Computed values

Task: estimate the r2SCAN result for Mg2Ga3 (P4/mbm).
Answer: hyperbolic bandwidth 0.00 eV and absorptive part ε_2 of the interband dielectric function averaged from 800 to 2500 nm 39

Q: What does r2SCAN give for Pd₄Rh₂W (#12)?
A: The hyperbolic bandwidth is 0.00 eV and the absorptive part ε_2 of the interband dielectric function averaged from 800 to 2500 nm is 78.

Task: estimate the r2SCAN result for Cu₂Pd₈Zr (#12).
Answer: hyperbolic bandwidth 0.00 eV and absorptive part ε_2 of the interband dielectric function averaged from 800 to 2500 nm 51

Q: What does r2SCAN give for AgScZr (#12)?
A: The hyperbolic bandwidth is 0.00 eV and the absorptive part ε_2 of the interband dielectric function averaged from 800 to 2500 nm is 43.

Q: What does r2SCAN give for Cu₄Si₂Y₃ (#12)?
A: The hyperbolic bandwidth is 0.00 eV and the absorptive part ε_2 of the interband dielectric function averaged from 800 to 2500 nm is 39.

Q: What does r2SCAN give for Ni₉Sn₂Te (#123)?
A: The hyperbolic bandwidth is 0.00 eV and the absorptive part ε_2 of the interband dielectric function averaged from 800 to 2500 nm is 50.

Task: estimate the r2SCAN result for HoInRh (#189).
Answer: hyperbolic bandwidth 0.00 eV and absorptive part ε_2 of the interband dielectric function averaged from 800 to 2500 nm 47

Q: What does r2SCAN give for PtSrZn₆ (#123)?
A: The hyperbolic bandwidth is 0.00 eV and the absorptive part ε_2 of the interband dielectric function averaged from 800 to 2500 nm is 43.

Task: estimate the r2SCAN result for Ca₂Pt₃Si (#166).
Answer: hyperbolic bandwidth 0.00 eV and absorptive part ε_2 of the interband dielectric function averaged from 800 to 2500 nm 39

Q: What does r2SCAN give for Ba₂Si₃Zn₆ (#189)?
A: The hyperbolic bandwidth is 0.13 eV and the absorptive part ε_2 of the interband dielectric function averaged from 800 to 2500 nm is 15.

Q: What does r2SCAN give for N₄OTi₈ (#115)?
A: The hyperbolic bandwidth is 0.00 eV and the absorptive part ε_2 of the interband dielectric function averaged from 800 to 2500 nm is 46.

Task: estimate the r2SCAN result for IrMg₈ (#139).
Answer: hyperbolic bandwidth 0.00 eV and absorptive part ε_2 of the interband dielectric function averaged from 800 to 2500 nm 54

Task: estimate the r2SCAN result for CaNi3As2 (C2/m).
Answer: hyperbolic bandwidth 0.00 eV and absorptive part ε_2 of the interband dielectric function averaged from 800 to 2500 nm 35

Task: estimate the r2SCAN result for Y2MgPd2 (Immm).
Answer: hyperbolic bandwidth 0.00 eV and absorptive part ε_2 of the interband dielectric function averaged from 800 to 2500 nm 36

Task: estimate the r2SCAN result for AsS₅Sc₅ (#12).
Answer: hyperbolic bandwidth 0.00 eV and absorptive part ε_2 of the interband dielectric function averaged from 800 to 2500 nm 5.9

Task: estimate the r2SCAN result for LaAg3Ga2 (C2/m).
Answer: hyperbolic bandwidth 0.00 eV and absorptive part ε_2 of the interband dielectric function averaged from 800 to 2500 nm 42

Q: What does r2SCAN give for S₄Sc₆Zn (#63)?
A: The hyperbolic bandwidth is 0.00 eV and the absorptive part ε_2 of the interband dielectric function averaged from 800 to 2500 nm is 32.

Q: What does r2SCAN give for GaPt₂SiY (#129)?
A: The hyperbolic bandwidth is 0.00 eV and the absorptive part ε_2 of the interband dielectric function averaged from 800 to 2500 nm is 35.

Q: What does r2SCAN give for Ca3LaTl4 (R-3m)?
A: The hyperbolic bandwidth is 0.00 eV and the absorptive part ε_2 of the interband dielectric function averaged from 800 to 2500 nm is 26.

Task: estimate the r2SCAN result for Cu₄Ga₃InSr₂ (#115).
Answer: hyperbolic bandwidth 0.00 eV and absorptive part ε_2 of the interband dielectric function averaged from 800 to 2500 nm 35

Task: estimate the r2SCAN result for In4GaSn (C2/m).
Answer: hyperbolic bandwidth 0.00 eV and absorptive part ε_2 of the interband dielectric function averaged from 800 to 2500 nm 85

Task: estimate the r2SCAN result for Ga₆ScY (#187).
Answer: hyperbolic bandwidth 0.00 eV and absorptive part ε_2 of the interband dielectric function averaged from 800 to 2500 nm 46

Q: What does r2SCAN+rVV10 give for BiSn₂Zn (#160)?
A: The hyperbolic bandwidth is 0.00 eV and the absorptive part ε_2 of the interband dielectric function averaged from 800 to 2500 nm is 72.

Q: What does r2SCAN give for La₈Mg (#139)?
A: The hyperbolic bandwidth is 0.00 eV and the absorptive part ε_2 of the interband dielectric function averaged from 800 to 2500 nm is 65.

Task: estimate the r2SCAN result for CoRuP4 (P2/m).
Answer: hyperbolic bandwidth 0.17 eV and absorptive part ε_2 of the interband dielectric function averaged from 800 to 2500 nm 3.4

Task: estimate the r2SCAN result for AlFe₃ (#71).
Answer: hyperbolic bandwidth 0.00 eV and absorptive part ε_2 of the interband dielectric function averaged from 800 to 2500 nm 28

Q: What does r2SCAN give for AgAl₂Ba₂ (#15)?
A: The hyperbolic bandwidth is 0.00 eV and the absorptive part ε_2 of the interband dielectric function averaged from 800 to 2500 nm is 25.

Q: What does r2SCAN give for Ca₂Rh₁₂Si₇ (#174)?
A: The hyperbolic bandwidth is 0.00 eV and the absorptive part ε_2 of the interband dielectric function averaged from 800 to 2500 nm is 44.

Task: estimate the r2SCAN result for Mg6PdGa2 (P-62m).
Answer: hyperbolic bandwidth 0.00 eV and absorptive part ε_2 of the interband dielectric function averaged from 800 to 2500 nm 60

Task: estimate the r2SCAN result for Ag₄Ca₂Mg₅ (#69).
Answer: hyperbolic bandwidth 0.00 eV and absorptive part ε_2 of the interband dielectric function averaged from 800 to 2500 nm 36

Task: estimate the r2SCAN result for Hg₂Nd (#191).
Answer: hyperbolic bandwidth 0.00 eV and absorptive part ε_2 of the interband dielectric function averaged from 800 to 2500 nm 25

Task: estimate the r2SCAN result for Ni₂TiY (#123).
Answer: hyperbolic bandwidth 0.00 eV and absorptive part ε_2 of the interband dielectric function averaged from 800 to 2500 nm 29